| Formula | Space group | System | Theory | Remark | Result |
|---|---|---|---|---|---|
| LaRuRhAs2 | I-4m2 | neutral Ru interstitial, 25-atom cell | DFT (r2SCAN) | - | maximum displacement of a host atom from its unrelaxed position 0.457 Å |
| TaVB2 | Pm | - | DFT (r2SCAN) | - | atomic volume 10.2 A^3/atom |
| Sc₂ZrNiCu₂Ga₃ | Amm2 | - | DFT (r2SCAN) | - | ΔEf -0.58 eV atom⁻¹ |
| beta-CeZnPO | - | neutral missing P atom, supercell size: 32 atoms, reference: pure elements | MACE-MPA-0 (machine-learned potential) | - | defect formation energy 2.37 eV |
| YScO₄ | Cm | - | HISS | - | calculated smallest direct gap 6.505 eV |
| V₅Mo₃(110) slab | P4/mmm | film 10.7 angstroms in thickness | hybrid DFT (HSE06) | - | N(E) within ~0.2 eV of EF 0.658 states/eV per atom |
| ZrCuSn | P6̄m2 | Pb-on-Sn substitution, 1/12 substitution | r²SCAN+SOC | - | substitution energy E_sub 0.77 eV |
| CuInO3 | R3m | Cl substituting for O (site 3 of 3), 1 in 21 | HSEsol | - | N(E) within ~0.4 eV of EF 0.106 states/eV per atom |
| Mo₁₅Co | Pm3̄m | Pb-on-Mo substitution (site 4 of 4), 1/30 substitution | DFT (r2SCAN) | - | unit cell dimension a 6.299 Å; ⟨dNN⟩ (dopant site, 8-fold coordination) 2.824 Å; atomic volume change ΔΩ/Ω0 1.299 % |
| Ta2W2Mo3P7 | P3m1 | neutral W-on-Mo antisite (site 2 of 3), 56-atom cell, from the pure elements | PET-OMat-S (machine-learned potential) | - | defect formation energy 0.47 eV |
| O1-NiO₂ | P3̄m1 | Se-on-O substitution, 1/18 substitution | r²SCAN+D3(BJ) | doubtful | c-axis length 4.700 Å; atomic volume change ΔΩ/Ω0 9.007 % |
| Ta₂Co₆B | Fm3̄m | - | DFT (r2SCAN) | - | calculated bandgap 0.00 eV |